DFT results

## C13H10BrN3 (P2_1, #4)
r2SCAN+rVV10 results
nearest neighbours (C–H): 1.08 Å
nearest neighbours (C–N): 1.32 Å
nearest neighbours (N–N): 1.35 Å
nearest neighbours (C–C): 1.38 Å
nearest neighbours (C–Br): 1.90 Å

## SrAgIO6 (P312, #149)
r²SCAN results
sizes of spin moments (with spin-orbit coupling, Ag): 0.74 μB
sizes of spin moments (with spin-orbit coupling, O): 0.20 μB

## Tl2AgAl3F12 (R-3m, #166)
HSE06 results
calculated band gap: 5.64 eV

## K2Cu2(SO4)3 (P2_12_12_1, #19)
r2SCAN+U results
formation energy: -1.64 eV per atom